Computed values

r2SCAN meta-GGA gives Be<sub>12</sub>BC<sub>7</sub> [R-3] a magnetization M of 0.00 Bohr magnetons per atom. HSE06 hybrid DFT predicts that Cd<sub>4</sub>(SH)S<sub>3</sub>Br [P2<sub>1</sub>/m] has a calculated E<sub>g</sub> of 2.57 eV. r2SCAN meta-GGA gives a neutral missing Mg atom in Mg<sub>4</sub>VO<sub>5</sub> [R-3m] a change in net magnetic moment per vacancy of 0.15 Bohr magnetons. r2SCAN meta-GGA gives Mg<sub>2</sub>RuAl [P4mm] a bulk modulus B<sub>0</sub> of 74 GPa. r2SCAN meta-GGA gives Li<sub>4</sub>SiO<sub>4</sub> [Cmcm] a magnetization M of 0.00 Bohr magnetons per atom. r2SCAN+rVV10 predicts that Cs2NdScS4 [P2/c] (remark: 4f levels left out) has a calculated E<sub>g</sub> of 2.15 eV. HSE06 hybrid DFT predicts that MgZn<sub>8</sub>GeF<sub>20</sub> [Cm] has an E<sub>f</sub> of -2.55 eV/atom. HSE06 hybrid DFT predicts that Na<sub>5</sub>Ca<sub>7</sub>Co<sub>4</sub>N<sub>12</sub> [C2] has a calculated E<sub>g</sub> of 0.00 eV. r2SCAN meta-GGA predicts that a (111)-oriented PaPt<sub>5</sub>Si surface [P4/mmm] has a surface energy σ of 1.50 J/m2. r2SCAN meta-GGA gives YZrRe<sub>3</sub>Ir [P6<sub>3</sub>mc] a mass per unit volume of 14.51 g cm⁻³, a cohesive energy per atom of 7.07 eV/atom and a density of states at the Fermi level of 0.579 per eV per atom. r2SCAN+rVV10 predicts that Sb<sub>3</sub>AsS<sub>6</sub> [P2<sub>1</sub>] (ISPIN = 1) has a mass per unit volume of 4.31 g cm⁻³ and a cohesive energy per atom of 3.26 eV/atom. r2SCAN+rVV10 gives GeOsS [P2<sub>1</sub>2<sub>1</sub>2<sub>1</sub>] a lowest antisite pair formation energy of 4.83 eV. DFT (PBEsol) predicts that Lu<sub>3</sub>RhZn<sub>2</sub>N [Fd-3m] has a mass per unit volume of 11.17 g cm⁻³, an energy above the lowest-energy combination of other phases of 81 meV/atom and a density of states at the Fermi level of 0.63 per eV per atom. r2SCAN meta-GGA predicts that ScRhGe [Pnma] has a mean atomic volume of 16.6 A^3/atom. the study of doping limits (r2SCAN+rVV10, against HSE06's band edges) gives SrLa<sub>2</sub>GeTe<sub>2</sub> [P-3m1] a lowest Fermi level attainable by p-type doping, referenced to the VBM of 0.43 eV and a depth of the n-type pinning level below the bottom of the conduction band of -1.00 eV. r2SCAN meta-GGA predicts that MgHfF<sub>6</sub> [Fm-3m] has an E<sub>f</sub> of -4.00 eV/atom.